compound & space group & system & functional & remark & result \\
\hline
ordered Zr0.5Ti1.5CS & P3m1 & neutral carbon antisite on the sulfur site (C(S)) (next to 6 Ti), 32 atoms per supercell & DFT-LDA & - & near-Fermi-level density of states (DOS, window half-width ≈ 0.4 eV) 0.329 states/eV per atom \\
cubic Cs2NaFeCl6(110) surface & - & thickness t = 10.9 Å & r2SCAN+rVV10 & - & conduction band minimum below the vacuum level 5.52 eV \\
intermetallic MnAuZn2(100) surface & I-4m2 & thickness t = 6.0 Å & HSE12s & - & theoretical energy gap 0.00 eV \\
intermetallic Hf5Co2Pt & Fmmm & gold at the platinum position (Au(Pt)), 1-in-4 replacement & r2SCAN meta-GGA & - & ΔE_sub 1.38 eV \\
Cu3Au-type CrPt3 & - & rhenium at the chromium position (Re(Cr)), 1-in-8 replacement & MACE-MPA-0 (machine-learned potential) & - & ΔE_sub 1.17 eV \\
intermetallic PdAgCu4Sn2 & Pm & neutral tin antisite on the copper site (Sn(Cu)) (site 1 of 4), 32-atom simulation cell, with respect to the elemental phases & r2SCAN+SOC & doubtful: it includes the strain energy of another functional's geometry & defect formation energy 0.86 eV \\
intermetallic AuAl8(001) surface & I4/mmm & thickness t = 8.0 Å & WC & - & near-Fermi-level density of states (DOS, window half-width ≈ 0.2 eV) 0.458 states/eV per atom \\
NiAs-type AlP & P63/mmc & - & HISS & - & near-Fermi-level density of states (DOS, window half-width ≈ 0.4 eV) 0.088 states/eV per atom \\
KNa2LaCl6 (potassium sodium lanthanum chloride) & R3 & lithium at the sodium position (Li(Na)) (site 1 of 2), 1-in-6 replacement & r2SCAN meta-GGA & - & ΔE_sub 0.17 eV \\
ordered PdGe0.5Si0.5(110) surface & P4mm & thickness t = 19.3 Å & r2SCAN meta-GGA & - & work function 4.68 eV \\
Tl2PtCl4Br2 & I4/mmm & - & HLE16 & - & reciprocal of the direction-averaged inverse hole effective mass 1.884 m_e \\
Ti4CoPt3Si4 (titanium cobalt platinum silicide) & Pm & silver at the platinum position (Ag(Pt)) (site 2 of 3), 1-in-6 replacement & DFT (PBEsol) & - & near-Fermi-level density of states (DOS, window half-width ≈ 0.4 eV) 0.546 states/eV per atom \\